Computed values

HgZn3S2Se2 in P3m1 by PBE+D3 (remark: doubtful: the gap is so narrow that the bands may be inverted) => hole mass (harmonic mean over directions) 0.169 m_e
cubic C4Hf3W in Pm-3m by PET-MAD-S 1.6 (machine-learned potential) => volume 12 Å³/atom
monoclinic BrClPt in Cc by LDA => hole mass (harmonic mean over directions) 1.668 m_e
monoclinic PtS3Sb in C2/m by GGA-PBEsol (remark: doubtful: it includes the strain energy of another functional's geometry) => formation energy -0.2 eV/atom
NbO2 (niobium(IV) oxide), sheet by GGA-PBEsol => formation energy -2.4 eV/atom
orthorhombic AgMn3Ni2P3 in Amm2, (001) plane strained biaxially by -0.8% by LDA => net magnetic moment 0.7 μB/atom
Ta2Nb2CN3 in I4/mmm, at 10 GPa by CHGNet 0.3.0 (machine-learned potential) => volume 11 Å³/atom
tetragonal Ca2Cl7K3 in I4/mmm by LDA => hole mass (harmonic mean over directions) 2.012 m_e
rhombohedral Co10CrMn4Si5 in R-3m by GGA-PBE => largest spin moment on one atom 3.000 μB
tetragonal GeS4Sc2 in I-4m2 by GGA-PBE => hole mass (harmonic mean over directions) 0.199 m_e
rhombohedral Cd6HgTe7 in R3m, -3% uniaxial strain parallel to [0001] by Stillinger-Weber (force field) => volume 33 Å³/atom
Bi4GeSe4SnTe4, sheet by GGA-PBEsol => formation energy -0.2 eV/atom